r²SCAN gives a near-interface H interstitial at Al2SiO5 on GaN(0001) (0.3 Å into the GaN from interface 2, the N face, (000-1), of GaN against Al2SiO5, bonded to 1 N at charge +1, bonded to 1 Si at charge -1) (remark: one site in one model; the H stays a proton, with its electrons on the stack's own atoms; the same calculation in HSE06 missed its lab check) a U_eff = E(q+1) + E(q−1) − 2E(q) at q = 0 of -1.33 eV.

transition-state theory on r2SCAN+rVV10 predicts that the reaction Se-Se + CH3OH → Se-OCH3 + H-Se of one molecule with one Se-Se bond in amorphous GeSe2 (at one 2.36 Å bond picked for a low transition state, with the attacked Se bonded to 1 Ge and 1 Se, and the leaving Se to 1 Se and 1 Ge at an angle of 101° to the bond) (remark: not checked against measurements; a learned potential made the glass; a higher saddle may lie on the way; no tunnelling or back reaction) has a lg A at 900 °C (prefactor A in s⁻¹, incl. ZPVE contribution) of 12.4.

RPBE//r2SCAN+rVV10 gives the removal of one surface atom as ZrF(g) on initially clean ZrN(100) after adsorption of 19.1 F atoms per nm² (0.84 nm² cell) (remark: not checked against measurements; a rebuilt layer, which a real surface needn't reach; an upper bound; the slab may be too thin) an E_removal (easiest site found, any ligands from the surface) of 8.84 eV.

r2SCAN+rVV10 gives Ni on W's site beside a vacancy of Se in free-standing monolayer 2H-WSe2 (remark: not checked against measurements) a binding energy E_b (neutral defects, positive = bound) of 1.55 eV.

HSE06 (relaxed in HSE06) + transition-state theory with r2SCAN prefactors gives H_i in a-In-Ga-Zn-O (In:Ga:Zn = 2:1:1) (remark: a learned potential made the glass; the activation energy is too high, to judge by measurements) a std. dev. over samples of the defect's diffusion activation energy, q = +1, 100–400 °C of 0.19 eV.

r2SCAN on HSE06 geometries gives Zn on Al's site next to a vacancy of N in wurtzite AlN (P63mc) (charge +1, spin 1/2, about Cs symmetry, nucleus: Al with 4 N at 1.88 to 1.91 Å, 2.99 Å from the atom with the most spin, mean of 2 alike) a quadrupole coupling constant C_Q(²⁷Al) of -2.80 MHz and a Voronoi spin population of the atom of 0.003 electrons.

RPBE on r2SCAN geometries gives Cr hopping between interstitial positions in hexagonal hafnium (P63/mmc, No. 194) (remark: not checked against measurements; activation energies built on it missed their lab check) an E_m along [001] of 0.06 eV and an E_m (3D) of 0.34 eV.

rev-vdW-DF2 gives the reaction CH2C* → CH2* + C* on Al-terminated D023-ZrAl3(110) a C···C distance in the TS, breaking bond of 2.17 Å, a magnitude of the imaginary frequency at the transition state in the rigid-slab approximation of 463 cm⁻¹, a net Bader charge of the adsorbate at the transition state of -3.14 e and a ZPVE correction to the forward barrier height of -0.09 eV.